Li₄Mg₂P₂Te (space group P3m1) / r2SCANh / formation energy -0.98 eV/atom
MoSi₂N₄ (space group P6₃/mmc) / PBE / formation energy -0.91 eV/atom